Calculated properties

According to r²SCAN, Cu2CrGaO4 (space group C2/m) has an isotropic shear modulus μ (Hill approximation) of 63.66 GPa, a Hill-averaged Young's modulus of 170.3 GPa, a largest on-site spin moment of 2.557 μ_B, a Poisson's ratio (Voigt–Reuss–Hill average) of 0.337, a longitudinal wave velocity of the polycrystalline aggregate of 6.588 km/s and a speed of sound (shear waves, polycrystal) of 3.263 km/s.